Computed values

* Ir4Co5 (space group I4/mmm), (100) surface, 7.7 Å film: optPBE-vdW (remark: doubtful: it includes the strain energy of another functional's geometry) surface energy 2.83 J/m2
* Bi2Sb2Te3 (space group R-3m), (11-20) surface, 8.7 Å film: PET-OMat-S+D3(BJ) (machine-learned potential) surface energy 0.58 J/m2
* Al3Au2RhZrHf2 (space group Amm2), (010) surface, 17.4 Å film: DFT-HSE06 (remark: doubtful: it includes the strain energy of another functional's geometry) surface energy 2.03 J/m2
* Al3Au2IrZrHf2 (space group Amm2), (010) surface, 5.8 Å film: TM (remark: doubtful: it includes the strain energy of another functional's geometry) surface energy 2.32 J/m2
* HfSc5N6 (space group C2/m), (010) surface, 4.7 Å film: BEEF-vdW (remark: doubtful: it includes the strain energy of another functional's geometry) surface energy 2.86 J/m2
* PtCaP (space group P63/mmc), (11-20) surface, 8.0 Å film: SevenNet-l3i5 (machine-learned potential) surface energy 0.84 J/m2
* ordered CdS0.4Se0.6 (space group Imm2), (100) surface, 6.3 Å film: DFT (LDA) (remark: doubtful: it includes the strain energy of another functional's geometry) surface energy 0.56 J/m2
* PtRuW2 (space group I4/mmm), (100) surface, 7.8 Å film: DFT-r2SCAN surface energy 3.42 J/m2
* La6CN2 (space group P-1), (110) surface, 6.2 Å film: DFT-r2SCAN (remark: doubtful: it includes the strain energy of another functional's geometry) surface energy 0.75 J/m2
* Zn2Ni6Pt (space group C2/m), (100) surface, 7.6 Å film: HISS (remark: doubtful: it includes the strain energy of another functional's geometry) surface energy 1.03 J/m2
* Au4Pd2Ca (space group I4/mmm), (101) surface, 12.7 Å film: PET-MAD-S 1.6 (machine-learned potential) surface energy 1.12 J/m2
* AlGaAu2Ca (space group I-4m2), (100) surface, 4.1 Å film: DFT-r2SCAN surface energy 1.08 J/m2